A surface Al atom (bonded to 3 N, and to Cl of the adsorbate; 1.7 Å below the adsorbate-free surface's top heavy atom) beside intact adsorbed HCl on AlN(0001), with three F for every four top Al atoms (coverage 1.00 per nm²) was studied in r2SCAN ΔSCF on r2SCAN+rVV10 geometries (remark: its lab check passed, but had no case like this; the slab has an unscreened polarization field; the slab's own field lowers the top's lines by roughly 0.55 eV against the substrate's; at best metastable, as a reacted form is lower; a bond of the surface opens), where its binding energy offset of the aluminum 2p3/2 photoemission peak from the substrate's own peak equals 0.44 eV and its initial-state Al 2p3/2 chemical shift referenced to the substrate signal equals 0.29 eV.
Within DD-PBE0 on HSE06 geometries, the (Mn_Ga–Mg_Ga) defect complex in wurtzite gallium nitride (charge +1, spin 1, about Cs symmetry, nucleus: Mg with 4 N at 2.02 to 2.14 Å, part of the defect, 3.19 Å from the atom with the most spin) is found to have a CQ(²⁵Mg) of 9.89 MHz and a Voronoi atomic spin population ρ of 0.005 electrons.
the gas-phase conversion of Al(CH3)2Cl to Al(CH3CH2O)(CH3)2 via protonolysis by CH3CH2OH with release of HCl was studied in collision-limit rate theory on ωB97M-V//ωB97X-D3(BJ) (remark: this method missed its lab check on rates; no saddle was found, and the real rate may be far lower), where its log10 rate constant (upper bound, cm3 molecule-1 s-1, 100 °C, high-P limit) equals -14.2, its log10 rate constant (upper bound, cm3 molecule-1 s-1, 200 °C, high-P limit) equals -13.4, its log10 rate constant (upper bound, cm3 molecule-1 s-1, 300 °C, high-P limit) equals -12.8 and its log10 rate constant (upper bound, cm3 molecule-1 s-1, 400 °C, high-P limit) equals -12.5.
Within hybrid DFT (HSE06), an N vacancy with added H near the interface of pseudomorphic Al0.25Ga0.75N on GaN(0001) (1.0 Å into the Al0.25Ga0.75N from interface 1, the Ga face, (0001), of GaN against Al0.25Ga0.75N) (remark: one site in one model) is found to have an integrated spin density in charge state 0 of 0.00 μB, a nearest-neighbour distance of the H atom (H–Ga), q = 0 of 1.675 angstrom and an IAO charge of the H atom, charge state 0 of -0.18 e.
Within PBE0-D3(BJ)//ωB97X-D3(BJ), gaseous TiCl3(Me-amd) (name: trichloro(N,N'-dimethylacetamidinato)titanium) (remark: not checked against measurements) is found to have an IP_vert of 8.57 eV, an adiabatic ionisation potential (AIP) of 8.02 eV, an electron affinity at the fixed neutral geometry of 1.57 eV, an electron affinity E(optimized neutral) − E(optimized anion) of 2.06 eV and a vertical detachment energy of the anion of 2.53 eV.
C on As's site next to interstitial H in cubic BAs in F-43m (charge -1, C3v symmetry) was studied in HSE06 at r2SCAN's lattice (remark: further local modes may be missing), where its length of the H–B bond at the defect center in a supercell of 64 lattice sites with single-k-point sampling equals 1.210 angstrom and its mean bond length d_C–B from the defect C to its 3 nearest B atoms (64-atom host supercell, 1×1×1 k-mesh) equals 1.641 angstrom.
The reaction N2H4 → NHNH2* + H* (dissociative adsorption) on bare a-InGaZnO4 (1.16 nm² cell) was studied in HSE06-D3(BJ)//r2SCAN+rVV10 (remark: not checked against measurements; one patch of a glass that a learned potential made), where its energy change on reactant adsorption (adsorbed minus separated) equals -2.07 eV, its reaction energy ΔEr with respect to the isolated reactants equals -1.22 eV and its ΔEr (separated reactants → product) at the best site found equals -1.92 eV.
A surface Zn atom (bonded to H and 3 O; 0.3 Å above the adsorbate-free surface's top heavy atom) beside reacted GeH4 (split into GeH3 (on O) and H (on Zn)) on bare wurtzite ZnO(10-10) (coverage 0.75 per nm²) was studied in r2SCAN ΔSCF on r2SCAN+rVV10 geometries (remark: its lab check passed, but had no case like this; other products may be lower), where its binding energy offset of the zinc 2p3/2 photoemission peak from the substrate's own peak equals 0.41 eV, its initial-state Zn 2p3/2 chemical shift referenced to the substrate signal equals 0.49 eV and its Zn 2p3/2 XPS shift due to final-state effects, measured from the substrate's own peak equals -0.08 eV.